DFT results

DFT-PBEsol run on InAl3AsBi3 (Cm), (010) surface, 11.1 Å film finished: calculated direct band gap = 0.632 eV
DFT-PBEsol run on MgZn5O6 (P3m1), Zn-site Cu (CuZn) (site 4 of 5), 1 of 15 replaced finished: lattice parameter a = 3.246 Å, lattice constant c = 15.57 Å, average of the 4 shortest interatomic distances from the doping site = 1.979 Å, relative change in volume per atom = -0.169 %
revPBE run on ordered In0.5Ga0.5As (R3m), neutral As antisite on the In site (AsIn) (site 2 of 2), 32-atom host supercell, chemical potentials taken from the elemental phases (remark: doubtful: it includes the strain energy of another functional's geometry) finished: E_f = 1.46 eV
PBE+D3 run on HP3-SiS2 finished: calculated direct band gap = 3.282 eV
MACE-MPA-0+D3(BJ) (machine-learned potential) run on HfZrS4 (C2/m), sheet, 2 layers finished: cleavage energy = 0.40 J/m²
SevenNet-l3i5 (machine-learned potential) run on CeNi2SiGe (I4mm) finished: lowest optical-branch frequency at the BZ center (negative for an imaginary mode) = 62.07 cm-1
DFT (r2SCAN) run on CuIn2O4 (I41/amd), neutral Li in an interstitial position (Li_i), 28 atoms per supercell finished: DOS within ~0.4 eV of E_F = 0.238 states/eV per atom, spin polarization P close to the Fermi level = -97.59 %, M_tot per cell = 3 Bohr magnetons, max. atomic spin moment m_s = 0.588 Bohr magnetons
DFT-PBEsol run on InGa3Al2P6 (C2) finished: aggregate shear-wave velocity V_S = 3.524 km/s, θ_D^el = 422.7 K